Calculations on the gas-phase transition state en route from RuOF4 and HBr to the addition product Ru(OH)BrF4 (triplet path) with ωB97X-D3(BJ) (remark: spin-contaminated) yield a H-Br distance (breaking bond) of 1.58 Å, a H-Br Mayer bond order (breaking bond) of 0.65, a Ru-Br distance (forming bond) of 2.57 Å, a Ru-Br Mayer bond order (forming bond) of 0.71, a H-O distance (forming bond) of 1.43 Å and a H-O Mayer bond order (forming bond) of 0.25.

With ωB97X-D3(BJ), we obtain for the reactant complex of the gas-phase protolysis W(OH)2Br3 + H2O → W(OH)3Br2 + HBr (doublet) a H-Br distance (bond that the reaction forms) of 2.78 Å and a H-Br Mayer bond order (bond that the reaction forms) of 0.03.

With ωB97X-D3(BJ), we obtain for the gas-phase silylation NbBr5 + SiHCl3 → Nb(SiCl3)Br4 + HBr a H-Br distance (new bond in the second product) of 1.42 Å and a H-Br Mayer bond order (new bond in the second product) of 0.99.

Calculations on the transition state of the gas-phase protolysis SiBr(OH)3 + H2O → Si(OH)4 + HBr (singlet path) with ωB97X-D3(BJ) yield a H-Br distance (forming bond) of 2.45 Å and a H-Br Mayer bond order (forming bond) of 0.06.